orthorhombic Co2RhCl6 in Pnnm, transition: Néel / r2SCAN disordered spins / molecular-field Néel point from a spin-disorder calculation 161 K
cubic LiRh2Zn in Fm-3m / r2SCAN / largest site-resolved magnetic moment 0.17 μB / μ_0M 0.08 T / unsigned degree of spin polarisation at E_F 39 % / energy by which FM order is favored over the best competing order 2 meV per magnetic atom
iridarsenite (IrAs2) in P21/c / r2SCAN+rVV10 / formation energy per atom -0.56 eV per atom
cubic Re3Al in Fm-3m / r2SCAN / incompressibility 318 GPa
tetragonal Fe2Co4ZnAs in P4/mmm / r2SCAN / largest site-resolved magnetic moment 3.02 μB / μ_0M 1.41 T / unsigned degree of spin polarisation at E_F 54 % / energy by which FM order is favored over the best competing order 244 meV per magnetic atom
tetragonal Cs2MgH4 in I4/mmm / DD-RSH-CAM with spin-orbit coupling / computed bandgap 5.28 eV
orthorhombic VCoP in Pnma / PBE / volume per atom 11.4 Å³ per atom
tetragonal KBr2F in P4/mmm / r2SCAN+rVV10 / calculated density 3.41 g/cm^3 / energy above the lowest-energy combination of other phases 25 meV/atom / energy of cohesion 2.66 eV per atom